one-shot HSE06 on r2SCAN+rVV10 orbitals and geometries run on a free-standing (001) film of 2 cation layers cut from polar orthorhombic (Pca21) ZrO2, polar axis c, with 2 × (O replaced by 2 F) on each face per 27 Å² cell, faces named by its polarization as cut (remark: not checked against measurements; the film left that phase as it relaxed, and what it became depends on the search; rough, as the bare film leaves this phase) finished: E(products) − E(reactants) per O replaced by 2 F when the clean slab reacts with HF and liberates H2O = -2.182 eV
LDA on r2SCAN+rVV10 geometries run on free-standing (011) slab of polar orthorhombic (Pca21) HfO2 with 8 cation layers, polar axis c, in-plane lattice relaxed, with areas as cut, with 1 × (OH⁻ added on the positive face and H⁺ added on the negative face) per 37 Å² cell (remark: not checked against measurements; rough, as the bare film leaves this phase) finished: ΔE per surface charge pair added by H2O uptake, vs. the bare slab (negative if favorable) = 0.095 eV
r2SCAN+rVV10 run on free-standing (001) slab of polar orthorhombic (Pca21) Hf0.5Zr0.5O2 with 6 cation layers, polar axis c, Hf and Zr in alternate planes, at +1.5% biaxial strain, with 1 × (OH⁻ added on the positive face and H⁺ added on the negative face) per 27 Å² cell (remark: not checked against measurements; rough, as the bare film leaves this phase) finished: ΔE per surface charge pair added by H2O uptake, vs. the bare slab (negative if favorable) = -1.465 eV